Calculated properties

Within transition-state theory on optB88-vdW//r²SCAN+rVV10 (no better than guessing on published processes), the initial uptake of tetrakis(dimethylamido)titanium after the inhibitor acetic acid (100 Pa; a full layer wherever it stays) on adsorbate-free Ru(0001) against non-crystalline Si3N4 with 4.3 NH2 and 4.3 NH per square nanometre (under 10 Pa of precursor) (remark: r2SCAN+rVV10 missed its lab check on sticking probabilities; first steps on ideal surfaces, not a film's selectivity; one patch of a glass that a learned potential made; the slab has a lower form; this approach missed its lab check on selectivity; uptake on Ru(0001) is rough) is found to have a log10 of the uptake rate on Ru(0001) over that on Si3N4 (150 °C) of -38.2, a log10 of the uptake rate on Ru(0001) over that on Si3N4 (250 °C) of -31.3 and a log10 of the uptake rate on Ru(0001) over that on Si3N4 (350 °C) of -26.6.

Within harmonic transition-state theory on optB88-vdW//rev-vdW-DF2, the surface reaction SiF3_ads → SiF2_ads + F_ads on single-crystal Rh(111) (remark: the same calculation in rev-vdW-DF2 missed its lab check on barriers) is found to have a log10 of the forward rate constant in s⁻¹ (200 °C) of -1.8, a log10 of the forward rate constant in s⁻¹ (300 °C) of 0.8, a log10 of the forward rate constant in s⁻¹ (400 °C) of 2.6 and a log10 of the backward rate constant in s⁻¹ (300 °C, per site at unit coverages) of 9.7.